First-principles data

Compound & Case & Theory & Remark & Result \\
\hline
hydrogenated amorphous silicon carbon nitride (SiCN:H) with 39 at.% H (model composition Si36N22C28H54) & reaction Si-CH3 + HBr → Si-Br + CH4 of one molecule with one Si-CH3 bond, at one 1.86 Å bond picked as typical, with the attacked Si bonded to 2 N and 2 C, and the leaving C to 3 H and 1 Si at angles of 110°, 110° and 113° to the bond, with the molecule beside it, before it reacts & r2SCAN+rVV10 & the glass is a bond-switching model & Si–C distance for the scissile bond (attacked to departing atom) 1.86 angstrom; internuclear distance r between the attacked silicon and the bromine of the attacking molecule 4.57 angstrom; distance between the Br of the molecule and the transferred H 1.46 angstrom; distance between the leaving C and the transferred H 3.03 angstrom \\
non-crystalline SiOCN with 11 atom % H (represented by Si40O40N18C10H14) & reaction Si-C + HF → Si-F + H-C of one molecule with one Si-C bond, at one 1.84 Å bond picked as typical, with the attacked Si bonded to 1 O and 3 C, and the leaving C to 2 H and 2 Si at angles of 105°, 109° and 114° to the bond, with the molecule beside it, before it reacts & r2SCAN+rVV10 & the glass is a bond-switching model & Si–C distance for the scissile bond (attacked to departing atom) 1.86 angstrom; internuclear distance r between the attacked silicon and the fluorine of the attacking molecule 2.65 angstrom; distance between the F of the molecule and the transferred H 0.97 angstrom; distance between the leaving C and the transferred H 2.64 angstrom \\